Formula; Space group; Case; Theory; Cubic forces at classical thermal displacements percent of harmonic; Four phonon percent of heat carrying phonons scattering; Tunnelling percent of conductivity
Na2PtO3; Fddd, #70; evaluated at temperature T = 600 K; r²SCAN; 22; 13; 11
SrMgVF6; P-31c, #163; evaluated at temperature T = 600 K; r2SCAN+U; 30; 17; 25
AgScZrS4; Imma, #74; evaluated at temperature T = 300 K; r²SCAN; 21; 10; 11
TiGeO4; Cmmm, #65; evaluated at temperature T = 300 K; r²SCAN; 12; 7; 3